DFT results

zircon (ZrSiO$_4$), nearest-neighbor $\mathrm{V_{Zr}}$–$\mathrm{P_{Si}}$ pair, C1 geometry, q = -1 | PBEsol at r2SCAN's lattice | average P–O bond length over 2 bonds to the defect P: 1.517 Å | bond length r(O–O) in the defect center: 1.473 Å
α-cristobalite SiO$_2$(101) with 4.9 Q3 silanols (single Si-OH) per nm², reaction CoCp(CO)2 → Co(C5H5)(CO)* + CO (neutral ligand's displacement), 1.63 nm² slab cell | rev-vdW-DF2//r2SCAN+rVV10 (remark: not checked against measurements) | adsorption energy before reaction (negative if bound): -0.69 eV | reaction energy after desorption of the gaseous product, relative to the separated reactants: 1.52 eV | energy of reaction from isolated reactants to isolated products, at the best site identified: 1.44 eV | reaction energy from separated reactants to adsorbed products, before desorption: 1.20 eV | desorption energy of the gaseous product: 0.32 eV
outward migration of F at the Si-terminated (021) surface of C49-TiSi$_2$, axes a < c < b, the most weakly bound atom of an adsorbed layer of 4.9 F atoms/nm² (4 per cell), with the others left on the surface, from its most stable site up to 2.37 Å deep to that on the surface | rev-vdW-DF2 (remark: not checked against measurements; the real surface would probably be partly covered by its own adatoms; metastable, as a structure with a displaced host atom lies over 1 eV lower; only for the fall into a nearer minimum, so the whole way out may be far slower; rough, as the saddle is mainly a motion of other atoms; the saddle leads to a state with a displaced host atom) | frequency factor at 300 °C: 5.1e+12 s⁻¹
ordered Hf$_{0.5}$Zr$_{0.5}$O$_2$ (space group No. 7), $\mathrm{N_{O}}$ defect, O site, 2 Hf + 2 Zr neighbours at a mean 2.19 Å, net moment 1 μB at charge +4 and 0 μB at charge +3 | HSE06 (remark: it has rearranged away from the named sites; one charge is never the lowest (negative U); the host also self-traps holes; such barriers missed their lab check, and real ones can be far lower) | height of the crossing point above the initial-state minimum in the configuration coordinate diagram, hole capture at q = +3: 0.01 eV | nonradiative hole capture barrier in the Marcus approximation, charge state +3 before capture: 0.01 eV